- Hf3PtZn2 [P-3m1, No. 164]: PET-OMat-S (machine-learned potential) volume 18.2 Å³/atom
- YAgAu2 [I4/mmm, No. 139]: hybrid DFT (HSE06) volume 20.4 Å³/atom
- BiSeO [I4/mmm]: SG4 volume 20.1 Å³/atom
- InAlPAs [Pmm2, No. 25], under uniaxial strain of +1.5% in the [001] direction: hybrid DFT (HSE06) volume 24.3 Å³/atom